Simulation summary

Compound, Case, Theory, Remark, Transition level above valence band of amorphous InGa3Zn2O8 (-1/-2) [eV]
Zn replacing Hf near the interface of an amorphous HfO2 layer on amorphous InGa3Zn2O8, "1.7 Å into the amorphous HfO2 from interface 1, at a site bonded to 6 O", r²SCAN, one site in one model; a metastable level in HSE06; not converged with the cell's size; the same calculation in HSE06 missed its lab check, 0.90